Calculated properties

Q: What does PBEsol ΔSCF on HSE06 geometries give for a Si atom (bonded to 2 Si at 2.36 Å and 1 Ge at 2.47 Å; 2.1 Å from the defect's centre; 0.7 Å into the Si from the interface) at a Ge vacancy (charge -1; spin moment 1 μB; 0.7 Å into the Si0.5Ge0.5 from the interface) in a stack of coherently strained Si<sub>0.5</sub>Ge<sub>0.5</sub> on (001) silicon (remark: atoms' shifts narrowly missed their lab check; one small model of the interface; the mean of any spin-split line; includes a wider rearrangement of the stack; atoms move off their sites; the frozen core made Si's shifts 12% too large in test molecules; includes this model's interface dipole)?
A: The core-level Si 2p binding-energy shift (relative to the mean line inside the Si0.5Ge0.5 without the defect) is -0.72 eV.

Q: What does PBEsol ΔSCF on HSE06 geometries give for a Si atom (bonded to 4 Si at 2.33 to 2.37 Å; 3.3 Å from the defect's centre; 7.0 Å into the Si from the interface) at interstitial H (charge +1; 9.0 Å into the Si from the interface) in a stack of SiO<sub>2</sub> on (111) silicon (remark: atoms' shifts narrowly missed their lab check; one small model of the interface; the frozen core made Si's shifts 12% too large in test molecules)?
A: The core-level Si 2p binding-energy shift (relative to the same atom without the defect) is 0.41 eV, the initial-state part of the Si 2p shift (relative to the same atom without the defect) is 0.41 eV and the final-state (screening) part of the Si 2p shift (relative to the same atom without the defect) is 0.00 eV.

Q: What does r²SCAN ΔSCF on HSE06 geometries give for a Si atom (bonded to 4 O at 1.58 to 1.80 Å; 2.7 Å from the defect's centre; 3.3 Å into the amorphous SiO2 from the interface) at an O vacancy (charge +2; 5.2 Å into the amorphous SiO2 from the interface) in a stack of SiO<sub>2</sub>-on-Si<sub>3</sub>N<sub>4</sub> structure (remark: atoms' shifts narrowly missed their lab check; one small model of the interface; the frozen core made Si's shifts 12% too large in test molecules; includes this model's interface dipole; not converged with the cell's size)?
A: The core-level Si 2p binding-energy shift (relative to the mean line inside the amorphous Si3N4 without the defect) is 3.30 eV.